Calculated properties

1. gas-phase reaction MoOCl4 + H2O → MoOCl3(OH) + HCl: PBE0-D3(BJ) (remark: not checked against measurements; the barrier from the reactants' complex may be much higher) activation enthalpy at 298 K (one step, from separated reactants) 24.0 kJ/mol, activation entropy at 298 K and 1 bar (one step, from separated reactants) -144 J/(mol K)